Simulation summary

With r²SCAN, we obtain for Li4CdO3 [R-3m] a minimum Li–O interatomic distance of 1.96 angstrom and a minimum Cd–O interatomic distance of 2.36 angstrom.

With r²SCAN+rVV10, we obtain for lanthanum sulfide chloride [P2_1/c, No. 14] an energy above hull (E_hull) of 11 meV atom⁻¹, a cohesive energy per atom of 5.55 eV per atom and a calculated density of 4.00 g/cm3. As measured, LaSCl (orthorhombic, α-CeSI type, Pbca) has a density of 4.16 g/cm³ (X-ray density, X-ray powder diffraction).

Calculations on HgCsBr3 [Pm-3m, No. 221] with r²SCAN+rVV10 yield a density of states at the Fermi level of 0.14 per eV per atom.

Calculations on C20H18Cl4N8Pd2 [P-1, No. 2] with HSE06 yield a calculated direct band gap of 3.96 eV and a bandgap calculated with spin–orbit coupling (SOC) of 3.86 eV.

With r²SCAN, we obtain for SrBa3 [P2/m, No. 10] a ΔHf of 0.0 eV per atom.

Calculations on InGaIrO6 [P-31c] with r²SCAN yield an average volume of indium atoms by Bader partitioning of 11.9 Å3, an average volume of gallium atoms by Bader partitioning of 6.8 Å3, an average volume of iridium atoms by Bader partitioning of 10.5 Å3 and an average volume of oxygen atoms by Bader partitioning of 12.1 Å3.

With r²SCAN, we obtain for CaSrN2 [C2/m, No. 12] a band gap pressure coefficient of 5.3 meV/GPa, a calculated change in band gap per unit volumetric strain of -0.28 eV, a calculated change in the smallest direct energy gap per unit volumetric strain of 0.40 eV, a logarithmic volume derivative of the magnetic moment of 0.18 and a bulk modulus under hydrostatic loading of 53.3 GPa.

Calculations on C24H18BrCo2KO8 [P-1] with r²SCAN+rVV10 shifted to the HSE06 gap yield a refractive index n for 589 nm light polarised at 35° to the c axis of 1.80, a refractive index at 589 nm in a direction 35° from the a axis of 1.83 and a refractive index at 589 nm for light polarized at 41° to b of 1.99.

Calculations on CuAu6Sn [P4/mmm] with r²SCAN yield a NN Au–Au separation of 2.81 angstrom, a minimum Cu–Au interatomic distance of 2.81 angstrom and a minimum Au–Sn interatomic distance of 2.95 angstrom.

Calculations on ZrLi2As2 [P-3m1, No. 164] with r²SCAN yield a reflectance (λ = 450 nm) of 24 %, a reflectance (λ = 550 nm) of 44 %, a reflectance (λ = 633 nm) of 47 % and a reflectance (λ = 650 nm) of 46 %.

With r²SCAN, we obtain for InIr4La2Sb3 [P-4m2, No. 115] an ε2 at 3 eV excluding the intraband (Drude) term of 12 and an ε2 at 5 eV excluding the intraband (Drude) term of 8.6.

With r²SCAN+rVV10, we obtain for Bi3In2Mg2 [P-1, No. 2] a ΔHf of -0.1 eV per atom.